When the neutral point defect Ga_Au (5-fold site) in Ba₂Au₃AgGa₄ (space group P4̄m2) (30-atom cell, from the pure elements) is calculated with MACE-MPA-0 (machine-learned potential), the E_form is 0.35 eV.

We ran r2SCAN+D3(BJ) on an isolated sheet of InGaSSe (space group Cm) (3 layers) (remark: doubtful) and found that its valence band maximum below the vacuum level is 5.71 eV.

We ran HISS+SOC on the (001) surface of BaTiO3 (space group C2/m) (12.1 Å film) and found that its valence band maximum below the vacuum level is 7.67 eV.

When Ti2NbCN2 (space group I4/mmm) is calculated with r2SCAN meta-GGA, the lattice parameter a is 3.066 Å, the lattice constant c is 12.95 Å, the volumetric mass density is 6.241 g/cm3, the mean NN distance is 2.128 Å and the smallest interatomic separation is 2.113 Å.